amorphous HfO2 with 6.7 OH per nm², tetrakis(dimethylamido)hafnium adsorbed on a full inhibitor layer of hexamethyldisilazane (bound by SiMe3(NHSiMe3) + H* → SiC3H9* + SiC3H11N; 2.5 per nm²), 1.19 nm² cell by transition-state theory on r2SCAN+rVV10 (remark: not checked against measurements; one patch of a glass that a learned potential made; with estimated vibrations) → Arrhenius activation energy of molecular desorption (250 °C) 0.70 eV, log10 of the prefactor of molecular desorption in s⁻¹ (250 °C) 19.1, log10 of the rate constant of molecular desorption in s⁻¹ (150 °C) 10.7, log10 of the rate constant of molecular desorption in s⁻¹ (250 °C) 12.4
Ge-doped antipolar orthorhombic Pbca ZrO2 with 3.12% of the cation sites occupied by Ge, zero stress, one Zr31GeO64 special quasirandom structure (SQS) by HSE06 on r2SCAN+rVV10 geometries (remark: not checked against measurements) → theoretical band gap (counting any defect levels) 5.03 eV
H_i in a-In-Zn-O (In:Zn = 1:3), model 4 (153 atoms/cell), Fermi level at EC, reservoir ½H2 by HSE06 (remark: a learned potential made the glass; not checked against measurements; includes a lasting rearrangement of the glass) → formation energy at the most stable site (charge -1, as a hydroxyl beside two trapped electrons) 1.04 eV
Ru at the Σ11 (113)[1-10] symmetric tilt grain boundary in fcc Ir, substituting for Ir, 2.72 solute atoms per nm² by PBEsol + Landauer transport (remark: the same calculation in r2SCAN missed its lab check on pure metals' clean boundaries; the solute hardly binds there; the solute's site lies off the boundary plane; may not be converged) → specific resistance added to the clean boundary's 0.016 fΩ m², specific resistance 0.294 fΩ m², mean electron reflection probability 37.6 %, Landauer conductance per area 1.279 ×10¹⁵ S/m²
antifluorite Rh2P by RPBE + Boltzmann transport (remark: the same calculation in r2SCAN missed its lab check) → phonon-limited resistivity at 295 K 4.40 μΩ cm, phonon-limited resistivity at 373 K 5.72 μΩ cm, phonon-limited resistivity at 673 K 10.7 μΩ cm
isolated neutral Sc–Cr atom pair, pair energy minus the sum of the isolated-atom energies, lowest state found by scalar-relativistic LDA (remark: not checked against measurements) → interaction energy (0.5 Å apart) 959.2 eV, interaction energy (0.6 Å apart) 525.9 eV, interaction energy (0.7 Å apart) 281.6 eV, interaction energy (0.8 Å apart) 159.7 eV, interaction energy (0.9 Å apart) 96.26 eV, interaction energy (1 Å apart) 56.91 eV
Al_Si defect in the terminating Si plane of the C54 TiSi2(111) surface, lattice parameters a < b < c by rev-vdW-DF2 (remark: the clean surface is partly reconstructed) → height of Al above the clean surface's top atoms 0.26 Å, displacement of Al from the lattice site 0.28 Å, distance from Al to the nearest Si 2.52 Å, distance from Al to the nearest Ti 2.69 Å, Bader charge of Al 0.44 e, largest displacement of a host atom 0.12 Å
P42/nmc-phase HfO2 whose cation sites are 3.12% Sr and whose O sites are 1.56% vacant, the vacancies compensating the dopant, epitaxially strained to the (001) plane of the polar phase at -2% biaxial strain, in its own lowest-energy orientation, single Hf31SrO63 SQS by PBEsol (remark: not checked against measurements; the tetragonal cell is distorted, and is tetragonal only on average) → shortest edge of the pseudocubic cell 4.922 Å, middle edge of the pseudocubic cell 5.135 Å, longest edge of the pseudocubic cell 5.146 Å
β-Si3N4, B_Si–Ge_Si, charge -1, atom: Ge with 4 N at 1.81 to 1.86 Å, part of the defect by HSE06 ΔSCF on r2SCAN geometries (remark: such values missed their lab check) → core-level Ge 2p binding-energy shift (relative to Ge on Si's site at charge 0) -0.64 eV
wurtzite Al0.75Sc0.25N with Lu on 2.08% of the cation sites, stress-free, one quasi-random Al35Sc12LuN48 cell, lowest unconstrained path found for polarization reversal in 48 formula units by HSE06 on r2SCAN+rVV10 geometries → theoretical band gap (at the transition state) 4.12 eV
Si substituting for Al at the Σ7 (321)[-111] symmetric tilt grain boundary in CsCl-type RuAl, one solute atom per 1.00 nm² by r²SCAN (remark: not checked against measurements) → segregation energy from a substitutional site in bulk RuAl (negative if bound) (most stable site) -0.24 eV
gaseous GeF2Cl, name: chlorodifluorogermyl radical by ωB97M-V//ωB97X-D3(BJ) (remark: not checked against measurements) → vertical ionization energy 10.69 eV, adiabatic ionization energy 9.41 eV, vertical electron affinity 2.94 eV, adiabatic electron affinity 3.85 eV, anion vertical detachment energy 4.47 eV
bond-breaking step that turns adsorbed CH3C(CH)NCHCHN into adsorbed CH3C(C)NCHCHN plus hydrogen adatom on Al/Ni-terminated NiAl(110) by harmonic transition-state theory on r2SCAN+rVV10//rev-vdW-DF2 (remark: the same calculation in rev-vdW-DF2 missed its lab check on barriers) → log10 of the forward rate constant in s⁻¹ (200 °C) 5.5, log10 of the forward rate constant in s⁻¹ (300 °C) 6.8, log10 of the forward rate constant in s⁻¹ (400 °C) 7.7, log10 of the backward rate constant in s⁻¹ (300 °C, per site at unit coverages) 7.1
short-circuited VN/o-ZrO2/VN heterostructure (polar Pca2_1 phase, V-terminated electrodes, all layers (111)-oriented), single-domain film with 6 cation layers, abrupt contacts to rock-salt VN strained to the film's lattice, zero of polarization at cubic fluorite, first layer at the contact that the polarization points away from by r2SCAN+rVV10 (remark: not checked against measurements; the electrode is strained by up to 6.5%; an electrode reconstructed; the film became distorted at an interface) → density of states at the Fermi level in cation plane 1 0.14 per eV per cation, density of states at the Fermi level in cation plane 2 0.010 per eV per cation, density of states at the Fermi level in cation plane 3 0.00075 per eV per cation, density of states at the Fermi level in cation plane 4 0.00032 per eV per cation, density of states at the Fermi level in cation plane 5 0.0055 per eV per cation, density of states at the Fermi level in cation plane 6 0.090 per eV per cation
a-SiBCN containing 8 at.% H (Si28B24N54C8H10 cell), one Ne atom, lowest-energy interstitial site of one cell, centre 3.16 Å from the nearest pristine host atom, shortest contact with the host Ne···H 3.17 Å, static configuration by r2SCAN+rVV10 (remark: the glass is a bond-switching model) → Bader charge of Ne -0.02 e, largest displacement of an atom of the glass 0.01 Å, strain energy of the glass 0.00 eV
CuAu-ordered GaAlAs2, Na_i, ordered alloy by r²SCAN (remark: this charge state isn't settled) → Bader charge of the Na atom (defect charge -1) 0.80 e
CaCu (P21/m), DFT-r2SCAN optimised structure, b0 < a0 < c0 by HSE06 + Boltzmann transport with a constant mean free path (remark: the same calculation in r2SCAN missed its lab check; so anisotropic that a polycrystal's value can lie far from the mean) → apparent carrier density from the size of the mean Hall coefficient at 295 K 1.67 ×10²² cm⁻³, Hall mobility at 295 K per nm of mean free path 2.08 cm²/(V s)
reaction Sb(SH)3(g) → Sb(SH)2(g) + SH(g) by CCSD(T)//ωB97X-D3(BJ) (remark: not checked against measurements) → bond dissociation energy at 0 K 2.52 eV
a 3-atom Ta cluster on bare GaN(10-10), lowest heaped or upright form by r2SCAN+rVV10 → shortest Ta-Ta distance within the cluster 2.44 Å, shortest distance to a surface N atom 2.08 Å, net Bader charge on the cluster 1.49 e, net Hirshfeld spin moment on the cluster 1.0 μB, adhesion energy against the free cluster frozen in this shape (positive if bound) 7.52 eV
the gas-phase reaction SnH3(NEt2) → SnH4 + EtN=CHMe by CCSD(T)//PBE0-D3(BJ) (remark: not checked against measurements) → activation enthalpy at 298 K (one step) 250.8 kJ/mol
an isolated pair of neutral S and Pb atoms, lowest electronic state found, relative to the separate atoms by scalar-relativistic MP2 (remark: not checked against measurements; lacks spin-orbit coupling, which matters here) → interaction energy (1 Å apart) 154.4 eV, interaction energy (1.1 Å apart) 100.3 eV, interaction energy (1.2 Å apart) 65.77 eV, interaction energy (1.3 Å apart) 42.72 eV, interaction energy (1.4 Å apart) 26.94 eV, interaction energy (1.5 Å apart) 16.04 eV
the gas-phase ion-pair formation e⁻ + SiCl3(OMe) → SiCl2(OMe)⁺ + Cl⁻ + e⁻ by CCSD(T)//ωB97X-D3(BJ) (remark: not checked against measurements) → thermochemical threshold energy at 0 K 8.53 eV
CH3NH2 on the mixed cobalt/silicon-terminated CoSi2 (110) surface by rev-vdW-DF2 → shortest bond from adsorbate N to surface Co 2.08 Å, C-H bond length within the adsorbate 1.10 Å, C-N bond length within the adsorbate 1.48 Å, N-H bond length within the adsorbate 1.03 Å
non-crystalline In2O3, In atom (neighbours O at 2.12, 2.15, 2.17, 2.17, 2.18 and 2.20 Å; nearest metal In at 3.15 Å; 2.85 Å from the defect) at interstitial H (charge +1; as a hydroxyl; nearest metals In at 2.5 Å, In at 2.6 Å, In at 2.7 Å, In at 2.7 Å and In at 2.7 Å) by r²SCAN (remark: such values missed their lab check, which had only other elements; a learned potential made the glass) → quadrupole coupling C_Q of ¹¹⁵In -103 MHz, field-gradient asymmetry η 0.45
bare Ru(0001), surface Ru atom (bonded to 9 Ru, and to Al of the adsorbate; level with the adsorbate-free surface's top heavy atom) beside intact adsorbed AlEt3, coverage 0.99 per nm² by RPBE ΔSCF on r2SCAN+rVV10 geometries (remark: its lab check passed, but had no case like this; partly dissociated, with a bond stretched by over 18%) → core-level Ru 3d5/2 binding energy (from the Fermi level, calibrated to one measured line) 279.54 eV, core-level Ru 3d5/2 binding-energy shift (relative to the substrate's own line) -0.45 eV
P42/nmc-phase Hf0.5Zr0.5O2 whose cation sites are 12.5% Nd and whose O sites are 3.12% vacant, the vacancies compensating the dopant, zero stress, one Hf14Zr14Nd4O62 special quasirandom structure (SQS) by r2SCAN+rVV10 → effective coordination number of O 3.4, mean bond length of O 2.169 Å
the gas-phase dissociative ionization e⁻ + SeH(iPr) → SeH⁺ + iPr + 2 e⁻ by B2GP-PLYP-D3(BJ)//ωB97X-D3(BJ) (remark: not checked against measurements) → thermochemical threshold energy at 0 K 12.24 eV
amorphous Al2O3 with 7.2 OH per nm², reaction O-H* + SiMe2(nBu)(NMe2) → O-SiMe2(nBu)* + HNMe2 (SiMe2(nBu)(NMe2) = butyl(dimethylamino)dimethylsilane), 2.22 nm² cell, gas at 10 Pa by transition-state theory on ωB97M-V//r2SCAN+rVV10 (remark: r2SCAN+rVV10 missed its lab check on sticking probabilities; a lower path may exist; one patch of a glass that a learned potential made; the slab has a lower form) → Arrhenius activation energy of the reaction from the adsorbed state (250 °C) 1.12 eV, log10 of the rate constant of the reaction from the adsorbed state in s⁻¹ (250 °C) 1.4, log10 of the reverse rate constant in s⁻¹ (250 °C) -2.5, log10 of the reaction probability per collision (250 °C) -6.0
amorphous mixed oxide of indium, gallium and zinc in the atomic proportions 3:1:1, In atom (neighbours O at 2.06, 2.09, 2.11, 2.13 and 2.16 Å; nearest metal In at 3.20 Å; 2.17 Å from the defect) at an O vacancy (charge +1; the missing O was bonded to 2 In, 1 Ga and 1 Zn; nearest metals Ga at 1.6 Å, In at 2.2 Å, In at 2.3 Å, Zn at 2.6 Å and Ga at 3.2 Å) by HSE06 on r2SCAN geometries (remark: a learned potential made the glass; the structure isn't a minimum in HSE06; it may ionize in a larger cell; this form is never the stable one in HSE06) → net s spin on the atom (in its PAW sphere) 0.004 electrons, net p spin on the atom (in its PAW sphere) 0.001 electrons, net d spin on the atom (in its PAW sphere) 0.002 electrons
the gas-phase dissociative electron attachment e⁻ + TaCl4(OSiH3) → TaCl4⁻ + SiH3O by r2SCAN-D4//ωB97X-D3(BJ) (remark: not checked against measurements; a ground state's spin is unsure) → thermochemical threshold energy at 0 K 2.97 eV
gaseous ZnEtCl, name: chloro(ethyl)zinc by ωB97M-V//ωB97X-D3(BJ) → C 2p share of the orbital emptied by vertical ionization 60 %, Cl 3p share of the orbital emptied by vertical ionization 13 %, H 1s share of the orbital emptied by vertical ionization 12 %, Zn 4s share of the orbital emptied by vertical ionization 10 %, share of the orbital emptied by vertical ionization that lies outside the free atoms' occupied shells 4 %, root-mean-square radius of the orbital emptied by vertical ionization 1.9 Å
amorphous InGaZnO4 (cooled at 3 K/ps), Zn atom (bonded to 5 O; 3.52 Å from the defect) at interstitial H (charge -1; as a hydroxyl; nearest metals Ga at 2.4 Å, Ga at 2.5 Å, Zn at 2.5 Å, Ga at 2.6 Å and In at 2.7 Å) by r²SCAN (remark: such values missed their lab check; a learned potential made the glass; metals trap two of the electrons, and in HSE06 such forms are almost never as stable as charge +1; includes a lasting rearrangement of the glass; the sign means little, as η is near 1) → quadrupole coupling C_Q of ⁶⁷Zn 20.4 MHz, field-gradient asymmetry η 0.93